When Sc(Ga) in ZnGaInO4 (P2/m) (Ga and Zn ordered in rows, charge 0, atom: Ga with 5 O at 1.87 to 2.18 Å, 3.3 Å from the defect) is calculated with HSE06 ΔSCF on r²SCAN geometries (remark: such values missed their lab check, which had only other elements), the Ga 2p binding energy shift with respect to the pristine bulk is -0.07 eV. We ran r²SCAN ΔSCF on the F(O)-N(O) complex in beta-Ga2O3 (C2/m) (charge 0, on the O site with 3 Ga at 1.84 to 1.94 Å and the O site with 4 Ga at 1.87 to 2.07 Å, atom: Ga with 5 O at 1.96 to 2.14 Å and 1 N at 1.97 Å, 2.0 Å from the defect) (remark: such values missed their lab check, which had only other elements) and found that its Ga 2p XPS chemical shift vs. the equivalent site in the defect-free crystal is -0.39 eV, its Ga 2p BE shift referenced to the mean over Ga sites in the pristine host is -0.44 eV, its initial-state contribution to the Ga 2p core-level shift relative to the same site in the perfect crystal is -0.28 eV and its screening contribution to the Ga 2p binding-energy shift with respect to the corresponding site in the pristine crystal is -0.11 eV.